FeAs2(001)/CsAgO(101) junction, coincidence cell 2
functional: r2SCAN+rVV10 with HSE06 band edges
valence offset (film less substrate): 1.08 eV
conduction offset (film less substrate): -0.328 eV

Bi12GeO20(110) covered by Cu(110)
functional: r2SCAN+rVV10
shortest distance across: 2.00 Å
interface dipole: 0.602 eV